First-principles data

DFT (r2SCAN) predicts that trigonal HgGaAsTe (P3m1, No. 156) has a theoretical density of 6.90 g/cm³, a signed distance to the hull of all other phases (positive above) of 116 meV per atom, an atomisation energy per atom of 2.32 eV/atom and a Fermi-level density of states of 0.04 per eV per atom. DFT (r2SCAN) gives Ta7B2 (Pmmn) a magnetic moment per atom of 0.0 Bohr magnetons per atom. DFT (r2SCAN) gives rhombohedral Ba2CaC6O6N6 (R-3, No. 148) a modulus of elasticity in shear of 25 GPa and a Young modulus of 65 GPa. DFT (r2SCAN) gives monoclinic Ca2MnAl3(20-1) (C2, No. 5) an E_surf of 1.0 J/m^2. DFT (r2SCAN) predicts that triclinic RbSrSi2NH6F22 (P1, No. 1) has a theoretical density of 2.61 g/cm³, a signed distance to the hull of all other phases (positive above) of 14 meV per atom and an atomisation energy per atom of 3.84 eV/atom. hybrid DFT (HSE06) predicts that hexagonal MoSi2As4 (P6_3/mmc, No. 194) has a computed minimum direct energy gap of 1.05 eV. DFT (r2SCAN) gives hexagonal Pd3Cd (P6_3/mmc, No. 194) a heat of formation of -0.3 eV/atom. DFT (r2SCAN) gives orthorhombic FeAl4 (Pmmn, No. 59) a mean atomic volume of 15 Å3/atom. r²SCAN+U+rVV10 gives monoclinic AlWO2Cl4 (C2/m, No. 12) a bulk modulus B of 44 GPa. DFT (r2SCAN) predicts that orthorhombic YCoGe (Pnma, No. 62) has a theoretical density of 6.83 g/cm³, a signed distance to the hull of all other phases (positive above) of 26 meV per atom, an atomisation energy per atom of 4.87 eV/atom and a Fermi-level density of states of 0.46 per eV per atom. Experiment gives MgO (Fm-3m) a formation enthalpy of -601.6 kJ/mol (298 K, microcrystal). DFT (r2SCAN) gives rock-salt magnesia a heat of formation of -3.0 eV/atom. DFT (r2SCAN) predicts that monoclinic Nb3V2Te4 (C2/m, No. 12) has a magnetic moment per atom of 0.0 Bohr magnetons per atom. DFT (r2SCAN) predicts that triclinic CuIrO2 (P-1, No. 2) has a heat of formation of -0.7 eV/atom. hybrid DFT (HSE06) gives orthorhombic Cs2SiSb2 (Ibam, No. 72) a computed minimum direct energy gap of 1.60 eV. DFT (PBEsol) predicts that the (116) surface of Nb2Fe (I4/mmm) has a work function Φ of 4.0 eV. DFT (r2SCAN) gives monoclinic Ba6Hf3TaMoTcO18 (Pm, No. 6) a highest magnetic moment on any atom of 1.62 μB, a magnetic polarization J of 0.00 T and an energy advantage of parallel spin alignment over the best alternative arrangement of -77.9 meV per magnetic atom. DFT (r2SCAN) predicts that monoclinic Nb3Ge5 (P2_1/c, No. 14) has a heat of formation of -0.3 eV/atom. r²SCAN+DMFT at 600 K with U = 8 eV and a fixed double counting gives tetragonal Nb3Mn5Al2 (I4/m, No. 87) (u: 8.0, double counting: fixed, bands: r2scan, kelvin: 600) a share of the density of states projected onto magnetic ions at the poorer gap edge in dynamical mean-field theory (0 if there is no gap or a wide band sets it) of 0.00 %. Experimentally, Ga2O3 (β, monoclinic, C2/m) has a formation enthalpy of -1089.1 kJ/mol. DFT (r2SCAN) gives Ga2O3 (Cmc21) a heat of formation of -2.0 eV/atom. DFT (r2SCAN) predicts that Zr2Nb6Mn9Be2 (P-6m2) has a bulk modulus B of 101 GPa. DFT (r2SCAN) gives monoclinic Na2CoAlO4 (P2/c, No. 13) a bulk modulus B of 154 GPa. r²SCAN+U gives Mg2FeO2(BO3) ludwigite(001) an E_surf of 1.3 J/m^2. r²SCAN+rVV10 predicts that tetragonal Pb2TiVO6 (I4mm, No. 107) has a modulus of elasticity in shear of 45 GPa and a Young modulus of 111 GPa. r²SCAN+rVV10 predicts that monoclinic CsRbKAuPb3Sn (Pc, No. 7) has a theoretical density of 6.35 g/cm³, a signed distance to the hull of all other phases (positive above) of -2 meV per atom and an atomisation energy per atom of 2.75 eV/atom. DFT (r2SCAN) gives triclinic BaCu4N2 (P1, No. 1) a computed energy gap of 0.0 eV. DFT (r2SCAN) gives Ba2Ir2S5 (Pca21) a computed energy gap of 1.1 eV. DFT (r2SCAN) predicts that monoclinic Li2SrCr2Se5 (P2_1/m, No. 11) has a mean atomic volume of 21 Å3/atom. DFT (PBEsol) predicts that monoclinic V8ReGe(10-2) (P2/m, No. 10) has an E_surf of 2.9 J/m^2. DFT (r2SCAN) predicts that orthorhombic SrMg2Pt (Cmcm, No. 63) has a heat of formation of -0.6 eV/atom. DFT (r2SCAN) gives MnGeSi2N5 (P21/c) a mean atomic volume of 11 Å3/atom. DFT (r2SCAN) gives Li2Tc4O9 (P-3c1) a computed energy gap of 1.5 eV. DFT (r2SCAN) gives monoclinic La2ScNiPt2C4 (Pm, No. 6) a heat of formation of -0.6 eV/atom.